Calculated properties

r2SCAN, from the elastic constants run on tetragonal BaAl2S4 (space group I422) finished: longitudinal elastic wave velocity of the polycrystalline aggregate = 4.68 km s⁻¹, transverse elastic wave velocity vt of the polycrystalline material = 2.70 km s⁻¹, Debye temperature θD calculated from elastic constants = 297 K